First-principles data

| formula | symmetry | method | average electron effective mass [m0] |
|---|---|---|---|
| Ag<sub>3</sub>SbSe<sub>3</sub> | R3c | HSE06 | 0.37 |